W<sub>2</sub>MoBaSe<sub>3</sub> (P2<sub>1</sub>/m, #11) was studied in TPSS (remark: doubtful: it includes the strain energy of another functional's geometry), where its energy relative to the composition-weighted average of BaMo<sub>3</sub>Se<sub>3</sub> and BaW<sub>3</sub>Se<sub>3</sub> in their P63/m forms equals -0.025 meV/atom.